First-principles data

Formula & Symmetry & System & Method & Remark & Result \\
\hline
orthorhombic Nb$_{14}$RhW & Cmmm & neutral Nb vacancy (site 2 of 6), 32-atom cell, from the pure elements & BEEF-vdW & doubtful: it includes the strain energy of another functional's geometry & ΔE$_{f}$ 2.9 eV \\
monoclinic AgAl$_{6}$ & C2/m & - & PBEsol & - & density of states within about 0.4 eV of the Fermi energy 0.370 states/eV per atom \\
tetragonal CoCuSn$_{4}$ & P4/mmm & - & HSE12s & - & calculated band gap E$_{g}$ 0.0 eV \\
cubic BaCd(110) surface & Pm$\bar{3}$m & 11.7 Å film & HSE06 & - & calculated band gap E$_{g}$ 0.0 eV \\
rhombohedral AsCuGeTe & R3m & Sn on the As site, 1 in 7 & HSE06 & - & density of states within about 0.4 eV of the Fermi energy 0.180 states/eV per atom \\
tetragonal In$_{2}$NiPd$_{9}$ & P4/mmm & Ag on the Pd site (site 3 of 4), 1 in 18 & TM & doubtful & spin polarization around the Fermi energy -22.76 %; total spin moment per cell 3.056 μB; maximum local spin moment 0.793 μB \\
cubic GePtTe(001) surface & P2$_{1}$3 & 6.3 Å film & PBEsol & - & workfunction 4.4 eV \\
HfTi7C4N4 & R3m & Fe substituting for Ti (site 4 of 7), 4.76% Fe & r2SCAN+rVV10 & - & density of states within about 0.4 eV of the Fermi energy 0.279 states/eV per atom; spin polarization around the Fermi energy -3.93 %; total spin moment per cell 4.401 μB; maximum local spin moment 3.404 μB \\
triclinic ordered Hf$_{0.25}$Ti$_{0.25}$Zr$_{0.5}$Se$_{0.5}$Te$_{1.5}$ & P1 & - & r2SCAN+D3(BJ) & - & density of states within about 0.4 eV of the Fermi energy 0.271 states/eV per atom; formation energy referenced to the Cm phases of HfZrSeTe$_{3}$ and TiZrSeTe$_{3}$ 3.329 meV per atom \\
tetragonal Hf$_{5}$Te$_{4}$ & I4/m & W on the Hf site (13-fold site), 1 in 15 & r2SCAN+rVV10+SOC & doubtful: it includes the strain energy of another functional's geometry & substitutional energy 2.1 eV \\
orthorhombic BeHg$_{3}$Se$_{2}$Te$_{2}$ & Pmm2 & neutral Be vacancy, 32-atom cell & r²SCAN & - & calculated HOMO-LUMO gap 0.000 eV \\
monoclinic Ni$_{5}$Ta$_{2}$ & C2/c & - & r²SCAN & - & cell length a 8.096 angstrom; unit-cell parameter b 10.94 angstrom; unit cell dimension c 5.015 angstrom \\
orthorhombic CTi$_{2}$(100) surface & Pnma & 19.8 Å film & LDA & - & density of states within about 0.2 eV of the Fermi energy 0.779 states/eV per atom \\
NiAs-type MgTe & - & Y on the Mg site, 1 in 18 & r²SCAN & doubtful & substitutional energy -0.8 eV \\
Mg5LaY2 & Fmmm & - & r²SCAN & - & V/N 27 Å^3/atom \\
tetragonal ordered ZnS$_{0.2}$Se$_{0.4}$Te$_{0.4}$ & I$\bar{4}$m2 & - & HSE06 & - & calculated lowest direct band-gap energy E$_{dir}$ 1.990 eV \\